Calculations on ZrCo₃Si₂ (P6/mmm) with r2SCAN meta-GGA yield a Zr 4d projected DOS at the Fermi level (states/eV per Zr atom) of 0.38, a Co 3d projected DOS at the Fermi level (states/eV per Co atom) of 0.55 and a Si 3p projected DOS at the Fermi level (states/eV per Si atom) of 0.19.
In experiments on Ba2BiInSe5 (Cmc21), the band gap is 1.4 eV. With HSE06 hybrid DFT, we obtain for Ba2BiInSe5 (Cmc21) a computed band-gap energy of 1.78 eV.
Calculations on Sc₄B₃C₄ (Cmmm) with r2SCAN meta-GGA yield an interband part of Im ε(ω) at a photon energy of 3 eV of 9.1 and an interband part of Im ε(ω) at a photon energy of 5 eV of 6.5.
With r2SCAN + spin-orbit coupling, we obtain for CsGaTiO₄ (Cm) a SOC-induced valence-band spin splitting of 3 meV and a conduction-electron spin splitting of 2 meV.
Calculations on ordered YSn₀.₅Si₀.₅ (P2₁/m) with r2SCAN meta-GGA yield a 44 component of the elastic stiffness tensor in Voigt notation of 80.5 GPa, a 55 component of the elastic stiffness tensor in Voigt notation of 52.0 GPa, a 66 component of the elastic stiffness tensor in Voigt notation of 40.5 GPa, a 15 component of the elastic stiffness tensor in Voigt notation of -15.4 GPa, a 25 component of the elastic stiffness tensor in Voigt notation of 15.3 GPa and a 35 component of the elastic stiffness tensor in Voigt notation of 3.5 GPa.
With r2SCAN meta-GGA, we obtain for Ni2Si (Pnma) an interband part of Im ε(ω) at a photon energy of 0.5 eV of 31, an interband part of Im ε(ω) at a photon energy of 0.75 eV of 34, an interband part of Im ε(ω) at a photon energy of 1 eV of 38, an interband part of Im ε(ω) at a photon energy of 1.25 eV of 26, an interband part of Im ε(ω) at a photon energy of 1.5 eV of 20 and an interband part of Im ε(ω) at a photon energy of 2 eV of 17.
Calculations on spinel AgInCr₄S₈ with r2SCAN meta-GGA yield a 300 K effective density of valence-band states NV of 9.9e+20 cm^-3, a separation of the two highest valence bands in the VBM spin channel of 0.00 eV and a separation of the valence-band edges of the two spin channels of 0.04 eV.
Calculations on CuMg₃₀MnO₃₂ (P4/mmm) with r2SCAN+U yield a K/μ of 1.38, a longitudinal sound velocity vL of 9.33 km s⁻¹, a transverse sound velocity of 5.67 km s⁻¹, a Debye-averaged speed of sound of 6.26 km s⁻¹, a θD of 885 K and a minimum lattice contribution to the thermal conductivity of 2.6 W m-1 K-1.
With r2SCAN meta-GGA, we obtain for Mg₂In₆Sn (C2/m) a mean Mg Bader volume of 8.0 Å3, a mean In Bader volume of 29.4 Å3 and a mean Sn Bader volume of 38.2 Å3.
Calculations on V₃Ge (P4/mmm) with r2SCAN meta-GGA yield a principal EFG component Vzz at the Ge site of 2.51 ×10²¹ V/m², an asymmetry parameter η of the Ge EFG tensor of 0.00, a Ge quadrupolar coupling magnitude of 11.9 MHz and a frequency of the uppermost Ge NQR line of 1.98 MHz.
Calculations on scheelite europium orthovanadate with r2SCAN meta-GGA yield a saturation magnetization of 0.95 T.
With r2SCAN meta-GGA, we obtain for rhombohedral CaC₆ a ratio of absorption cross-section to particle volume for a small sphere suspended in water at wavelengths of 400 to 700 nm of 68 μm²/μm³ and a ratio of absorption cross-section to particle volume for a small sphere suspended in water at wavelengths of 700 to 1350 nm of 7.5 μm²/μm³.
With r2SCAN+rVV10, we obtain for K₂LaInI₆ (R3) a computed band-gap energy of 2.70 eV.
Calculations on C₁₃H₂₀O₇ (P2₁) with r2SCAN+rVV10 shifted to the HSE06 gap yield a n∞ of 1.58, a high-frequency dielectric constant of 2.50, a real part of the complex refractive index at 589 nm of 1.59, a long-wavelength birefringence of 0.100, an optical birefringence at 589 nm of 0.108 and an Abbe value of 64.
With r2SCAN+rVV10, we obtain for C9H9F3N2O3S (P21) an incompressibility of 16 GPa.
With r2SCAN meta-GGA, we obtain for Na₃Cr₂TiS₆ (C2/m) a me* along a of 0.85 m_e and an electron effective mass along [010] of 2.4 m_e.